Calculated properties

DFT (PBEsol) gives ZrTi₃V₂N₆ [Pmm2] ((001) in-plane biaxial strain of -1.6%) a theoretical band gap of 0.0 eV.
MACE-MPA-0 (machine-learned potential) gives blue gold (AuIn₂) ((001) in-plane biaxial strain of -1%) an energy relative to the unstrained cell of 1.128 meV/atom and a mean in-plane stress, positive in tension of -0.728 GPa.
PBE+D3(BJ) predicts that Bi₂STe₂ [R3m] has a hole mass (harmonic mean over directions) of 0.157 m_e.
DFT-LDA gives Pb₂AlTaO₆ [P4/mmm] a theoretical smallest direct gap of 1.296 eV.